compound	case	functional	remark	BE(Ti 2p3/2) relative to the Fermi edge with single-line experimental calibration [eV]
clean TiN(100)	surface Ti atom (bonded to 5 N, and to O of the adsorbate; 0.1 Å below the adsorbate-free surface's top heavy atom; one of 2 alike) beside reacted CF3COOH (split into C2F3O2 (on Ti) and H (on N)), surface coverage 0.86 nm⁻²	PBEsol ΔSCF on r²SCAN+rVV10 geometries	its lab check passed, but had no case like this; its calibration, in a metal, may not carry over; other products may be lower	454.93